Simulation summary

crystal & case & functional & remark & initial-state chemical shift of the Ga 1s binding energy from its mean in the defect-free film [eV] & ΔE_B(Ga 1s, initial state) with respect to the same site in the defect-free cell [eV] \\
\hline
InGaZnO4 in a low-density amorphous state at 5.24 g/cm³ & Ga atom (bonded to 5 O; 3.96 Å from the defect) at an O vacancy (charge 0; the missing O was bonded to 1 In, 1 Ga and 1 Zn; nearest metals Ga at 1.5 Å, In at 1.9 Å, Zn at 3.0 Å, Zn at 3.4 Å and Zn at 3.7 Å) & DFT (r2SCAN) & not checked against measurements; a learned potential made the glass; with the core hole its sign may differ & 0.17 & 0.08 \\